According to HSE06, Ta_Nb (5-fold site) in Ba2Nb5O9 (space group P4/mmm) (1 out of 10) has a substitution energy of 0.03 eV.
At the N12 level, Pt_Ir in IrAg2Zn5 (space group C2/m) (1 out of 4) (remark: doubtful: it includes the strain energy of another functional's geometry) shows a substitution energy of -0.53 eV.
At the HSE06 level, As substituting for S (site 3 of 3) in Pb6S5Se (space group Pmmm) (1 in 10) (remark: doubtful: it includes the strain energy of another functional's geometry) shows a substitution energy of 1.86 eV.
At the PET-OMat-S (machine-learned potential) level, Si_Al in In3AlAsSb3 (space group Amm2) (1 out of 4) shows a substitution energy of 0.90 eV.
At the PBEsol level, N_B (site 3 of 3) in gadolinium tetraboride (GdB4) (space group P4/mbm) (1 out of 32) shows a substitution energy of 1.83 eV.
At the SevenNet-0 (machine-learned potential) level, Ta_Ti in TiV5W2 (space group I4/mmm) (1 out of 4) shows a substitution energy of -0.03 eV.
According to optPBE-vdW, Ag substituting for Zn (next to 1 W, 5 Zn and 8 Zr) in Zr4WZn3 (space group P4/mmm) (1 in 12) (remark: doubtful: it includes the strain energy of another functional's geometry) has a substitution energy of 0.57 eV.
At the LDA level, Re substituting for Pd in B2 PdCu (space group Pm-3m) (1 in 16) (remark: doubtful: it includes the strain energy of another functional's geometry) shows a substitution energy of 1.87 eV.
According to OFR2, Pb_Au in β-Ti3Au (space group Pm-3n) (1 out of 8) (remark: doubtful: it includes the strain energy of another functional's geometry) has a substitution energy of 0.98 eV.
At the r2SCAN+D3(BJ) level, Ga_Zn in LiZnCl3 (space group Cmc21) (1 out of 6) shows a substitution energy of 1.80 eV.
According to r2SCAN+D3(BJ), Ru_Ga in zinc-blende gallium nitride (space group F-43m) (1 out of 16) has a substitution energy of 4.95 eV.
According to vdW-DF-cx, Ni_Ru in Sc3RuAl2 (space group P4/mmm) (1 out of 4) (remark: doubtful: it includes the strain energy of another functional's geometry) has a substitution energy of 0.48 eV.